Simulation summary

HCl adsorbed on CoSi2(110) exposing both Co and Si atoms; RPBE//rev-vdW-DF2 (remark: the same calculation in rev-vdW-DF2 missed its lab check); chemisorption or physisorption energy (negative if bound) 0.08 eV